Calculations on intact adsorbed NMe3 on bare Co(0001) slab (surface coverage 1.19 nm⁻²) with r2SCAN on r2SCAN+rVV10 geometries yield a work function with the adsorbate of 3.71 eV.